crystal, case, functional, remark, result
Pca21-phase ZrO2 doped with 3.12% Y and 3.12% Ga (cation-site basis) and containing 1.56% compensating O vacancies (O-site basis), "stress-free, one quasi-random Zr30YGaO63 cell, single domain, axis 1 the long one and 3 along the polarization as counted from fluorite", PBEsol, not checked against measurements, elastic constant C11 335 GPa; elastic constant C22 371 GPa; elastic constant C33 368 GPa; elastic constant C23 128 GPa; elastic constant C13 110 GPa; elastic constant C12 142 GPa
Mg-doped polar orthorhombic Hf0.5Zr0.5O2 (Pca2₁) with Mg on 3.12% of cation sites and charge-compensating vacancies on 1.56% of O sites, "(111) film at -1% biaxial strain, one quasi-random Zr16Hf15MgO63 cell, single domain, axis 1 the long one and 3 along the polarization as counted from fluorite", r²SCAN, not checked against measurements, elastic constant C11 379 GPa; elastic constant C22 398 GPa; elastic constant C33 396 GPa; elastic constant C23 133 GPa; elastic constant C13 116 GPa; elastic constant C12 148 GPa
wurtzite-type AlN with antimony substituted on 8.33% of the cation sites, "stress-free, one quasi-random Al44Sb4N48 cell, single domain", r²SCAN, not checked against measurements, elastic constant C11 353 GPa; elastic constant C12 135 GPa; elastic constant C13 97 GPa; elastic constant C33 348 GPa; elastic constant C44 95 GPa
Mg-doped polar orthorhombic Hf0.5Zr0.5O2 (Pca2₁) with Mg on 6.25% of cation sites and charge-compensating vacancies on 3.12% of O sites, "stress-free, one quasi-random Hf15Zr15Mg2O62 cell, single domain, axis 1 the long one and 3 along the polarization as counted from fluorite", PBEsol, not checked against measurements, elastic constant C11 341 GPa; elastic constant C22 368 GPa; elastic constant C33 377 GPa; elastic constant C23 128 GPa; elastic constant C13 108 GPa; elastic constant C12 138 GPa
"(Mg, Ta)-codoped w-AlN with Mg on 8.33% and Ta on 4.17% of cation sites", "stress-free, one quasi-random Al42Mg4Ta2N48 cell, single domain", r²SCAN, not checked against measurements, elastic constant C11 370 GPa; elastic constant C12 134 GPa; elastic constant C13 110 GPa; elastic constant C33 327 GPa; elastic constant C44 113 GPa
Er-doped polar orthorhombic HfO2 (Pca2₁) with Er on 6.25% of cation sites and charge-compensating vacancies on 1.56% of O sites, "stress-free, one quasi-random Hf30Er2O63 cell, single domain, axis 1 the long one and 3 along the polarization as counted from fluorite", PBEsol, not checked against measurements, elastic constant C11 372 GPa; elastic constant C22 381 GPa; elastic constant C33 378 GPa; elastic constant C23 128 GPa; elastic constant C13 118 GPa; elastic constant C12 149 GPa
substoichiometric polar Pca2_1 HfO2 with uncompensated oxygen vacancies occupying 3.12% of the O sublattice, "(111) film at 0% biaxial strain, Hf32O62 cell, single domain, axis 1 the long one and 3 along the polarization as counted from fluorite", LDA, not checked against measurements, elastic constant C11 421 GPa; elastic constant C22 401 GPa; elastic constant C33 365 GPa; elastic constant C23 132 GPa; elastic constant C13 131 GPa; elastic constant C12 170 GPa
"(Zn, Ti)-codoped w-AlN with Zn on 16.7% and Ti on 16.7% of cation sites", "(0001) film at 0% biaxial strain, one quasi-random Al32Zn8Ti8N48 cell, single domain", r²SCAN, not checked against measurements, elastic constant C11 339 GPa; elastic constant C12 140 GPa; elastic constant C13 119 GPa; elastic constant C33 298 GPa; elastic constant C44 97 GPa
wurtzite AlN with Lu on 16.7% of the cation sites, "(0001) film at -3% biaxial strain, one quasi-random Al40Lu8N48 cell, single domain", r2SCAN+rVV10, not checked against measurements, elastic constant C11 372 GPa; elastic constant C12 173 GPa; elastic constant C13 130 GPa; elastic constant C33 364 GPa; elastic constant C44 84 GPa
wurtzite-type ZnO with cadmium substituted on 25% of the cation sites, "(0001) film at +2% biaxial strain, one quasi-random Zn36Cd12O48 cell, single domain", LDA, "not checked against measurements; the gap is narrow, which makes responses unsure", elastic constant C11 194 GPa; elastic constant C12 123 GPa; elastic constant C13 110 GPa; elastic constant C33 161 GPa; elastic constant C44 35 GPa
"La,F-codoped polar orthorhombic Hf0.5Zr0.5O2 (Pca2₁) with La on 6.25% of cation sites and F on 3.12% of anion sites", "stress-free, one quasi-random Hf15Zr15La2O62F2 cell, single domain, axis 1 the long one and 3 along the polarization as counted from fluorite", HSE06, not checked against measurements, elastic constant C11 314 GPa; elastic constant C22 387 GPa; elastic constant C33 385 GPa; elastic constant C23 132 GPa; elastic constant C13 95 GPa; elastic constant C12 127 GPa
"(Zn, Ti)-codoped w-AlN with Zn on 8.33% and Ti on 8.33% of cation sites", "(0001) film at +2% biaxial strain, one quasi-random Al40Zn4Ti4N48 cell, single domain", LDA, not checked against measurements, elastic constant C11 336 GPa; elastic constant C12 125 GPa; elastic constant C13 119 GPa; elastic constant C33 256 GPa; elastic constant C44 112 GPa
wurtzite-type GaN with lutetium substituted on 16.7% of the cation sites, "(0001) film at 0% biaxial strain, one quasi-random Ga40Lu8N48 cell, single domain", LDA, not checked against measurements, elastic constant C11 305 GPa; elastic constant C12 139 GPa; elastic constant C13 119 GPa; elastic constant C33 298 GPa; elastic constant C44 80 GPa
polar Pca2₁ phase of Hf0.5Zr0.5O2 with 6.25 cat.% C, "stress-free, one quasi-random Hf15Zr15C2O64 cell, single domain, axis 1 the long one and 3 along the polarization as counted from fluorite", r2SCAN+rVV10, not checked against measurements, elastic constant C11 354 GPa; elastic constant C22 365 GPa; elastic constant C33 376 GPa; elastic constant C23 126 GPa; elastic constant C13 114 GPa; elastic constant C12 133 GPa
Pca21-phase Hf0.5Zr0.5O2 doped with 6.25% La and 3.12% Ge (cation-site basis) and containing 1.56% compensating O vacancies (O-site basis), "stress-free, one quasi-random Zr15Hf14La2GeO63 cell, single domain, axis 1 the long one and 3 along the polarization as counted from fluorite", r²SCAN, not checked against measurements, elastic constant C11 304 GPa; elastic constant C22 365 GPa; elastic constant C33 368 GPa; elastic constant C23 127 GPa; elastic constant C13 104 GPa; elastic constant C12 123 GPa
polar Pca2₁ phase of HfO2 with 3.12 cat.% Te, "stress-free, one quasi-random Hf31TeO64 cell, single domain, axis 1 the long one and 3 along the polarization as counted from fluorite", PBEsol, not checked against measurements, elastic constant C11 384 GPa; elastic constant C22 390 GPa; elastic constant C33 381 GPa; elastic constant C23 130 GPa; elastic constant C13 118 GPa; elastic constant C12 152 GPa
wurtzite-type GaN, "(0001) film at -2% biaxial strain, single domain", PBEsol, not checked against measurements, elastic constant C11 377 GPa; elastic constant C12 158 GPa; elastic constant C13 102 GPa; elastic constant C33 425 GPa; elastic constant C44 88 GPa
polar orthorhombic (Pca21) HfO2 with Pb on 9.38% of the cation sites and compensating vacancies on 4.69% of the O sites, "stress-free, one quasi-random Hf29Pb3O61 cell, single domain, axis 1 the long one and 3 along the polarization as counted from fluorite", r²SCAN, not checked against measurements, elastic constant C11 284 GPa; elastic constant C22 307 GPa; elastic constant C33 325 GPa; elastic constant C23 97 GPa; elastic constant C13 74 GPa; elastic constant C12 95 GPa
Ba-doped polar orthorhombic Hf0.5Zr0.5O2 (Pca2₁) with Ba on 3.12% of cation sites and charge-compensating vacancies on 1.56% of O sites, "(111) film at +2% biaxial strain, one quasi-random Zr16Hf15BaO63 cell, single domain, axis 1 the long one and 3 along the polarization as counted from fluorite", r2SCAN+rVV10, not checked against measurements, elastic constant C11 294 GPa; elastic constant C22 350 GPa; elastic constant C33 355 GPa; elastic constant C23 108 GPa; elastic constant C13 78 GPa; elastic constant C12 102 GPa
polar o-Hf0.5Zr0.5O2 co-doped on the cation sublattice with Y (12.5%) and Ta (12.5%), "stress-free, one quasi-random Hf12Zr12Y4Ta4O64 cell, single domain, axis 1 the long one and 3 along the polarization as counted from fluorite", HSE06, not checked against measurements, elastic constant C11 313 GPa; elastic constant C22 390 GPa; elastic constant C33 381 GPa; elastic constant C23 125 GPa; elastic constant C13 87 GPa; elastic constant C12 120 GPa
Sr-doped polar orthorhombic ZrO2 (Pca2₁) with Sr on 3.12% of cation sites and charge-compensating vacancies on 1.56% of O sites, "(111) film at -3% biaxial strain, one quasi-random Zr31SrO63 cell, single domain, axis 1 the long one and 3 along the polarization as counted from fluorite", PBEsol, not checked against measurements, elastic constant C11 397 GPa; elastic constant C22 356 GPa; elastic constant C33 330 GPa; elastic constant C23 114 GPa; elastic constant C13 133 GPa; elastic constant C12 171 GPa
"(Mg, Mo)-codoped w-GaN with Mg on 12.5% and Mo on 4.17% of cation sites", "stress-free, one quasi-random Ga40Mg6Mo2N48 cell, single domain", r²SCAN, not checked against measurements, elastic constant C11 317 GPa; elastic constant C12 125 GPa; elastic constant C13 94 GPa; elastic constant C33 322 GPa; elastic constant C44 86 GPa
polar orthorhombic (Pca21) Hf0.5Zr0.5O2 with Cr on 6.25% of the cation sites and compensating vacancies on 1.56% of the O sites, "stress-free, one quasi-random Hf15Zr15Cr2O63 cell, single domain, axis 1 the long one and 3 along the polarization as counted from fluorite", r2SCAN+rVV10, not checked against measurements, elastic constant C11 358 GPa; elastic constant C22 389 GPa; elastic constant C33 370 GPa; elastic constant C23 128 GPa; elastic constant C13 108 GPa; elastic constant C12 145 GPa
Be-doped polar orthorhombic Hf0.5Zr0.5O2 (Pca2₁) with Be on 3.12% of cation sites and charge-compensating vacancies on 1.56% of O sites, "(111) film at +2% biaxial strain, one quasi-random Zr16Hf15BeO63 cell, single domain, axis 1 the long one and 3 along the polarization as counted from fluorite", LDA, not checked against measurements, elastic constant C11 330 GPa; elastic constant C22 384 GPa; elastic constant C33 374 GPa; elastic constant C23 123 GPa; elastic constant C13 100 GPa; elastic constant C12 127 GPa